Calculated properties

Within hybrid DFT (HSE06), RhSbO4(010) in P2_1/c, No. 14 (4.6 Å thin film) is found to have a surface formation energy of 1.34 J m-2. CoNi2(100) in C2/c, No. 15 (8.0 Å thin film) was studied in PBEsol+DMFT, where its maximum PM-phase persistent d-shell moment equals 1.470 Bohr magnetons, its largest instantaneous d-shell magnetic moment equals 1.820 Bohr magnetons and its mass enhancement m*/m equals 3.264.